fcc Rh(111)/O/fcc Rh(111) junction with 28.4 O atoms per nm², listed from the bottom up, close-packed rows parallel, the two leads twinned | r2SCAN (remark: an idealized interface) | Bader charge per area on the O (positive = electron loss): -26.4 e/nm²